Computed values

formula; space group; case; theory; remark; result
the aqueous cleavage of the Ga-O bond of Ga(OH)2(H2O)-OGa(OH)2(H2O) (a cluster model of Ga2O3) by two HF; -; 3 further explicit waters, etchant at 1 mol/L, its parts already together, a path on which the metal first binds the new group; ωB97M-V/SMD//B3LYP-D4; "this method missed its lab check; the change with temperature is unreliable; the metal has fewer neighbors than in many solids, so may react far more easily than its film; the metal may hold too few waters; ωB97M-V's barriers on metals are below measured ones; forms with a further bridge, which can be much lower, were left out"; "activation free energy at 80 °C (largest rise from the reactants or any earlier minimum) 39.7 kJ/mol; common logarithm of the transition-state theory (TST) rate per bond per second with 1 molar pre-associated etchant at 80 °C 7.0"
CH3CH(CH3)NCCH3 on η2-CuAl(001) with mixed Al/Cu termination (cell axes ordered b < c < a); -; -; r2SCAN+rVV10//rev-vdW-DF2; the same calculation in rev-vdW-DF2 missed its lab check; formation energy taking CH4(g), NH3(g) and H2(g) as reference states 3.65 eV
amorphous Ga2O3; -; "Ga atom (with a share of the trapped electrons; neighbours O at 1.90, 1.94 and 1.96 Å; nearest metal Ga at 2.45 Å; 2.54 Å from the defect) at interstitial H (charge -1; as a hydroxyl; nearest metals Ga at 2.4 Å, Ga at 2.5 Å, Ga at 2.7 Å, Ga at 2.9 Å and Ga at 3.2 Å)"; r2SCAN meta-GGA; "such values missed their lab check; a learned potential made the glass; metals trap two of the electrons; includes a lasting rearrangement of the glass"; "⁷¹Ga NMR quadrupolar coupling parameter C_Q -23.5 MHz; ηQ 0.84"
hydroxylated hexagonal La2O3(0001) surface at a coverage of 10.0 OH nm⁻²; -; "surface O atom (bonded to 3 La, and to Al of the adsorbate; 0.3 Å below the adsorbate-free surface's top heavy atom) beside the adsorbed product of the step O-AlMeCl* + H2O → O-AlCl(OH)* + CH4 (earlier: AlMe2Cl monomer binds at O-H and loses Me as CH4), coverage 0.83 per nm²"; r2SCAN ΔSCF on r2SCAN+rVV10 geometries; "its lab check passed, but had no case like this; one of several forms of this termination; the surface is metastable, as it has a lower form; the substrate's O line converged slowly; the product may have lower forms; a little less sure, as it converged slowly"; "ΔBE(O 1s) vs. the substrate peak 0.74 eV; O 1s XPS shift due to final-state effects, measured from the substrate's own peak 0.75 eV"
Q³ α-cristobalite SiO2(101) surface (4.9 SiOH nm⁻²); -; band of the antisymmetric C-H stretch of CH3 bonded to Si (6 modes per cell) at the reacting site before the step O-SiMe3* + Sn(NMe2)4 → O-Sn(NMe2)3* + SiMe3(NMe2) (earlier: SiMe3(NMe2) binds at O-H and loses NMe2 as HNMe2), 1.6 nm² cell; r2SCAN+rVV10; such values missed their lab check in r2SCAN+rVV10; "mean harmonic wavenumber weighted by IR intensity 3094 cm^-1; band position with Morse anharmonic correction 2968 cm^-1; harmonic frequency with H replaced by D 2288 cm^-1"
amorphous In-Ga oxide (In:Ga = 1:5); -; "O atom (bonded to 3 Ga; 3.86 Å from the defect) at an O vacancy holding one H (charge +1; as H on metal; the missing O was bonded to 3 Ga; nearest metals Ga at 2.0 Å, Ga at 2.1 Å, Ga at 2.2 Å, In at 3.5 Å and In at 3.7 Å)"; r2SCAN meta-GGA; "such values missed their lab check; a learned potential made the glass"; "NQCC C_Q for ¹⁷O 6.73 MHz; ηQ 0.17"
H-adatom-decorated Hf_Mo in isolated 1L 2H-MoTe2; -; -; HSE06 hybrid DFT; "the same atoms are lower as another defect; a lower bound, as the guest's own compounds aren't counted; not checked against measurements"; "energy to form the neutral defect at the Mo-rich limit, taking Hf from its hcp phase and H from gaseous H2 -0.23 eV; energy to form the neutral defect at the Te-rich limit, taking Hf from its hcp phase and H from gaseous H2 -1.23 eV"
monoclinic HfO2(-111) hydroxylated to 2.3 bridged and 2.3 terminal OH groups/nm²; -; "surface Hf atom (bonded to 6 O, and to O of the adsorbate; 1.8 Å below the adsorbate-free surface's top heavy atom) beside the adsorbed product of the step O-SiH2(NHtBu)* + H2O → O-SiH2(OH)* + tBuNH2 (earlier: SiH2(NHtBu)2 binds at O-H and loses NHtBu as tBuNH2), coverage 0.76 per nm²"; HSE06 ΔSCF on r2SCAN+rVV10 geometries; "its lab check passed, but had no case like this; its calibration, in a metal, may not carry over; the product may have lower forms; less sure for a transition metal in a compound"; binding energy Eb of the hafnium 4f7/2 level with respect to the vacuum level of the surface without adsorbates (calibrated to one measured line) 21.48 eV
MgCl2(10-14) slab; -; ligand transfer Cl* + Zn(CH3)2 → CH3* + ZnCl(CH3), which hands CH3 to a top Mg atom (originally bonded to 5 Cl), 1.56 nm² cell; rev-vdW-DF2//r2SCAN+rVV10; not checked against measurements; "adsorption energy before reaction (negative if bound) -0.36 eV; energy of reaction between the separated reactants and the separated products 1.06 eV"
Al3O3N (amorphous); -; reaction Al-O + HBr → Al-Br + H-O of one molecule with one Al-O bond, at one 1.84 Å bond picked as typical, with the attacked Al bonded to 4 O and 1 N, and the leaving O to 3 Al at angles of 95° and 122° to the bond, before the molecule comes; r2SCAN+rVV10; a learned potential made the glass; "net atomic charge on the attacked Al (Bader) 2.49 e; net atomic charge of the leaving O from Bader analysis -1.67 e"
bare Pt(111); -; "O atom (in CO; bonded to C) of the adsorbed product of the step Ni(CO)4 → Ni(CO)3* + CO*, coverage 0.94 per nm²"; r2SCAN ΔSCF on r2SCAN+rVV10 geometries; "its lab check passed, but had no case like this; the program warned about the relaxation's electronic state; the product may have lower forms"; O 1s BE (vs. EF, one-point calibration to experiment) 530.36 eV
bare Al(111); -; N atom (bonded to O and N) of intact adsorbed N2O, coverage 0.91 per nm²; r2SCAN ΔSCF on r2SCAN+rVV10 geometries; "its lab check passed, but had no case like this; at best metastable, as a reacted form is lower"; N 1s BE (vs. EF, one-point calibration to experiment) 398.71 eV
erbium-doped ZrO2 in the polar Pca2_1 phase, Er on 6.25% of cation sites with compensating V_O on 1.56% of O sites; -; clamped to the polar phase's (001) plane at 0% biaxial strain, in its own lowest orientation, one quasi-random Zr30Er2O63 cell; r2SCAN+rVV10; -; "effective number of nearest neighbors of Er 6.4; mean bond length at Er sites 2.251 Å; effective number of nearest neighbors of Zr 6.6; mean bond length at Zr sites 2.144 Å; effective number of nearest neighbors of O 3.4; mean bond length at O sites 2.147 Å"
an O vacancy near the interface of Al2O3 on Ga-terminated GaAs(001); -; 1.3 Å into the amorphous Al2O3 from interface 2, the lower cation-terminated (001) face of GaAs against Al2O3, at a site bonded to 2 Al + 1 Ga; HSE06 hybrid DFT; one site in one model; "total spin magnetization in charge state 0 0.00 μ_B; minimum Al-Ga distance across the vacancy (q = 0) 3.04 Å"
gas-phase protolysis Cu(acac)2 + CH3CH(CH3)OH → Cu(CH3CH(CH3)O)(acac) + Hacac; -; Hacac: acetylacetone (enol), acac: acetylacetonate; ωB97X-D3(BJ); -; "length of the reacting Cu–O bond in the first reactant 1.92 Å; BO_Mayer(Cu–O) of the reacting bond in reactant 1 1.16; Hirshfeld partial charge on the Cu atom of the first reactant 0.65 e; second reactant's reacting H–O bond length 0.96 Å; Mayer bond order of the second reactant's reacting hydrogen–oxygen bond 0.98"
Al2SbAs; P-4m2; C atom occupying an Al lattice site, an ordered alloy; DD-RSH-CAM; this method missed its lab check on levels; 300 K emission peak width (FWHM) for capture of a VBM hole by the 0 charge state 0.23 eV
5-atom Fe nucleus on an Ir(111) substrate; -; unreacted with the surface; RPBE; the same calculation in r2SCAN+rVV10 missed its lab check; heaped or upright form energy, taken relative to the flat-lying form 0.76 eV
layered hexagonal (held flat) AlN with Mg on 25% of the cation sites and Hf on 25% of the cation sites, with the dopants confined to every second basal plane; -; stress-free, Al24Mg12Hf12N48 cell; r2SCAN+rVV10; -; "volume/cation 22.94 Å^3; unit-cell c/a ratio 1.247"
hydroxylated α-Al2O3(1-102) surface with 4.1 terminal and 4.1 bridging OH groups per nm²; -; "C atom (bonded to H and 2 C; 2.4 Å above the adsorbate-free surface's top heavy atom; one of 2 alike) of intact adsorbed pyridine, coverage 0.82 per nm²"; r2SCAN on r2SCAN+rVV10 geometries; -; "Bader effective charge of carbon in the ground state -0.02 e; Bader charge of C with the core hole (hole charge included) -1.24 e; gain in QTAIM electron population of the adsorbate due to the core hole (exaggerates the charge transfer) 0.14; spread of initial-state C 1s binding-energy shifts over like sites (maximum minus minimum) 0.10 eV"
titanium silicide TiSi2; Cmcm; Si vacancy next to an interstitial C atom, vacancy on the 4c Si site whose nearest neighbor is Si at 2.51 Å, in a hole beside the vacant site; RPBE + defect scattering theory; not checked against measurements; average residual resistivity per at.% over crystal directions, dilute limit 63.5 μΩ cm per at.%
Si(100)-(2×1) fully covered by NH2–Si–Si–H dimers, all oriented the same way within the row; -; etch step (*Si)2(*SiH)Si(NH2) + HF(g) → (*Si)(*SiH)SiF(NH2) + *SiH (HF breaking the Si-Si back bond), 1.18 nm² cell; rev-vdW-DF2//r2SCAN+rVV10; r2SCAN+rVV10 missed its lab check on barriers; "forward barrier from the adsorbed state 1.67 eV; transition-state energy minus the sum of the isolated reactant energies 0.89 eV; Ea (reverse) 1.54 eV"
amorphous Ga-Zn oxide (Ga:Zn = 1:2); -; "O atom (bonded to 2 Ga and 2 Zn; 2.85 Å from the defect) at an O vacancy holding two H (charge +2; as one H on metal and a hydroxyl; the missing O was bonded to 2 Ga and 1 Zn; nearest metals Ga at 1.9 Å, Ga at 1.9 Å, Ga at 2.9 Å, Zn at 3.0 Å and Zn at 3.3 Å)"; r2SCAN meta-GGA; "such values missed their lab check; a learned potential made the glass"; "NQCC C_Q for ¹⁷O -1.69 MHz; ηQ 0.82"
β-Si3N4(0001) with mixed NH2 (6.0 per nm²) and NH (6.0 per nm²) termination; -; reaction CoCp(CO)2 → Co(C5H5)(CO)* + CO (neutral ligand's displacement), 1.50 nm² cell; HSE06-D3(BJ)//r2SCAN+rVV10; not checked against measurements; "adsorption energy before reaction (negative if bound) -0.58 eV; E(separated products) − E(separated reactants) 0.64 eV; energy of reaction from isolated reactants to adsorbed products, before any product desorbs 0.41 eV; energy cost of desorbing the gaseous product from the surface 0.23 eV"
wurtzite-type AlN with zinc substituted on 8.33% and hafnium on 8.33% of the cation sites; -; (0001) film at -1% biaxial strain, one quasi-random Al40Zn4Hf4N48 cell, uniform polarization reversal through the layered hexagonal structure; HSE06 on r2SCAN+rVV10 geometries; not checked against measurements; ΔEsw (switching barrier) 429.5 meV per formula unit
a-Al2O3 on a-InGaZn4O7; -; "Al atom (bonded to 5 O at 1.82 to 1.92 Å; 4.6 Å from the defect's centre; 2.2 Å into the amorphous Al2O3 from the interface) at an O vacancy with added H (charge +3; 2.6 Å into the amorphous Al2O3 from the interface) in a stack"; PBEsol ΔSCF on HSE06 geometries; "atoms' shifts narrowly missed their lab check; one small model of the interface; includes a wider rearrangement of the stack; atoms move off their sites; the passivant doesn't stay bonded at the defect; the frozen core made Al's shifts 12% off in test molecules"; "Al 2p core-level shift relative to the same atom in the defect-free structure 0.92 eV; initial-state part of the defect-induced Al 2p BE shift (same atom, with vs. without the defect) 0.86 eV; final-state contribution to the Al 2p core-level shift relative to the same atom without the defect 0.06 eV"
Ge on Ga's site near the interface of SiO2 on the polar faces of GaN; -; 3.2 Å into the GaN from interface 1, the Ga face, (0001), of GaN against SiO2; r2SCAN meta-GGA; "one site in one model; shallow levels aren't counted"; "energetically favoured charge state with EF at the top of the GaN valence band 1 e; thermodynamically stable charge state at EF = E_CBM in GaN 0.00 e"
a-InGaZnO4 model prepared by cooling at 3 K/ps; -; "O atom (bonded to 2 In and 3 Zn; to 2 In and 2 Zn without the defect; 2.54 Å from the defect) at an O vacancy holding one H (charge -1; as H on metal; the missing O was bonded to 1 In, 1 Ga and 2 Zn; nearest metals Zn at 1.3 Å, Ga at 1.9 Å, Zn at 1.9 Å, In at 2.6 Å and Ga at 3.2 Å)"; LAK on r2SCAN geometries; "such values missed their lab check; a learned potential made the glass; it may ionize in a larger cell; metals trap two of the electrons, and in HSE06 such forms are almost never as stable as charge +1"; NQCC C_Q for ¹⁷O 0.64 MHz
Ge(111), with one H on each top Ge atom; -; etch step (*Ge)SiH2Cl + HCl(g) → *GeH + SiH2Cl2(g) (HCl breaking the last Si-Ge back bond), 1.25 nm² cell; r2SCAN+rVV10; its k-points omit Γ, so the gap may be too wide; vacuum-referenced energy of the slab's lowest unoccupied state after reaction and desorption of any volatile product -3.20 eV
hydroxylated anatase TiO2(001), with 4.7 terminal OH per nm²; -; "reaction O-H* + O-Ti(C5Me5)(OMe)2* → (O)2Ti(C5Me5)(OMe)* + MeOH (later ligand exchange; following O-H* + Ti(C5Me5)(OMe)3 → O-Ti(C5Me5)(OMe)2* + MeOH; the grafted Ti is bonded to one O of the surface), 1.28 nm² cell"; r2SCAN+rVV10; "this method missed its lab check on barriers; a lower path may exist"; "activation barrier 0.45 eV; backward barrier from the adsorbed products 0.35 eV; effective energy barrier including the desorption step (largest climb from any state to any later state) 0.59 eV"
S diffusion along the coincidence interface of Cu(111) with C-terminated 3C-SiC(-1-1-1); -; matched at 13:9 surface cells, rotated by 13.9°, SiC strained by -1.4% and -1.4%; r2SCAN meta-GGA; "this method missed its lab check; an idealized interface; may depend on the cell's width"; "diffusion barrier of the S_CuV_Cu pair along [-101] 1.60 eV; diffusion barrier of the S_CuV_Cu pair along [1-21] 1.60 eV"
sinoite (Si2N2O); -; Ni atom occupying a Si lattice site, charge 0, spin 2, about C1 symmetry, nucleus: Ni with 1 O at 1.77 Å and 3 N at 1.84 to 1.90 Å, part of the defect and with the most spin; HSE06 hybrid DFT; not checked against measurements; "nickel-61 quadrupolar coupling constant CQ -20.5 MHz; quadrupolar asymmetry parameter ηQ 0.40"
Zr2Al2O7 (amorphous); -; reaction Zr-O + H2 → Zr-H + H-O of one molecule with one Zr-O bond, at one 2.21 Å bond picked as typical, with the attacked Zr bonded to 7 O, and the leaving O to 2 Al and 1 Zr at angles of 97° and 139° to the bond; r2SCAN on r2SCAN+rVV10 geometries; "the same calculation in r2SCAN+rVV10 missed its lab check on reaction energies; a learned potential made the glass; other bonds change too; the search is unsure in glasses with a metal; the attacked bond doesn't fully break"; overall reaction energy from the free gas molecule and guest-free glass to the product (negative if downhill) 2.14 eV